Crystal  Space group  System  Method  Remark  Result
tetragonal AlWTi2  #123  substitutional zinc impurity at the aluminum site, substituted fraction x = 1/8  DFT (r2SCAN)  -  density of states within about 0.4 eV of the Fermi energy 0.637 states/eV per atom
Hf2Zr2Al3  Cmmm  neutral Al vacancy, 28-atom cell  DFT (r2SCAN)  -  density of states within about 0.4 eV of the Fermi energy 0.590 states/eV per atom
FeSi  Pm-3m  Zn substituting for Si, 1 in 16  r²SCAN+rVV10  -  density of states within about 0.4 eV of the Fermi energy 0.166 states/eV per atom
Ti2SiMoC4  P3m1  N substituting for C (next to 1 Si and 3 Ti), 1 in 16  SG4  -  density of states within about 0.4 eV of the Fermi energy 0.359 states/eV per atom
monoclinic ordered TaSe0.25S2.75  #6  -  rev-vdW-DF2  -  density of states within about 0.4 eV of the Fermi energy 0.183 states/eV per atom; mixing enthalpy with respect to P21/m TaSe3 and P21/m TaS3 -10.92 meV atom⁻¹
AgCu3Al6  P3m1  Sn substituting for Al (site 4 of 6), 1 in 24  DFT (PBEsol)  -  density of states within about 0.4 eV of the Fermi energy 0.292 states/eV per atom
HfCoGe2  P4/nmm  Sc substituting for Hf, 1 in 8  r²SCAN+SOC  -  density of states within about 0.4 eV of the Fermi energy 0.468 states/eV per atom
monoclinic NbSe4  #15  substitutional tantalum impurity at the niobium site, substituted fraction x = 1/6  MVS  doubtful: the cells may differ in a second way, such as a distortion that only some of them made, so their differences needn't come from the stated change  density of states within about 0.4 eV of the Fermi energy 0.193 states/eV per atom
tetragonal Ag7MgBa2  #115  neutral magnesium-on-barium antisite defect, 30-site supercell  optB88-vdW  -  density of states within about 0.4 eV of the Fermi energy 0.385 states/eV per atom
tetragonal PtRuO4  #109  -  DFT (LDA)  -  density of states within about 0.4 eV of the Fermi energy 0.477 states/eV per atom
triclinic Sn3AuSb  #1  -  DFT (r2SCAN)  -  density of states within about 0.4 eV of the Fermi energy 0.424 states/eV per atom
rhombohedral Zn2IrSr  #160  substitutional platinum impurity at the iridium site, substituted fraction x = 1/8  hybrid DFT (HSE06)  doubtful  density of states within about 0.4 eV of the Fermi energy 0.371 states/eV per atom